With SevenNet-l3i5 (machine-learned potential), we obtain for MgZnPI [Pc] (2 + 2 superlattice) an enthalpy of formation of -0.56 eV per atom. With GGA-PBE, we obtain for Al2B2N2AsP [P3m1] (1 + 1 superlattice) an enthalpy of formation of -0.63 eV per atom. With AM05, we obtain for the Pd-Pt-Au compound PdPtAu2 [P-6m2] (1/1 SL) (remark: doubtful: it includes the strain energy of another functional's geometry) an enthalpy of formation of 0.04 eV per atom. With PET-OMAD-S (machine-learned potential), we obtain for ordered Hf2.5Ti2.5Nb [Pm] (1/1 SL) (remark: doubtful: it relaxed to a cell whose proportions differ from the given one's by over 8%) an enthalpy of formation of 0.07 eV per atom.